Simulation summary

•As(Ga2As) dangling bond near the Al2O3/GaAs(001) interface with As termination, 1.6 Å into the GaAs from interface 2, the lower As-terminated (001) face of GaAs against Al2O3, total charge 0, reaction: As-H → H in one of that atom's back bonds | HISS (remark: one path at one site in one model; the bonds that change differ from those named; not checked against measurements) | energy of the transition state relative to the neutral passivated site alone: 1.04 eV | energy of the final state relative to the neutral passivated site alone: -0.34 eV